DFT results

Task: estimate the DFT (r2SCAN) result for B migration by the interstitial mechanism in YF3 (orthorhombic, charge -1, unpaired electrons: 2) (remark: In HSE06 the form with 0 unpaired electrons is 0.13 eV lower, and its own barrier is 1.29 eV; this method missed its lab check).
Answer: hopping barrier within the (1 0 0) plane 1.22 eV

Q: What does RPA+ on HSE06's orbitals give for H migration by the interstitial mechanism in Sc2O3 (bixbyite, charge +1) (remark: this method missed its lab check)?
A: The 3D migration barrier is 1.01 eV.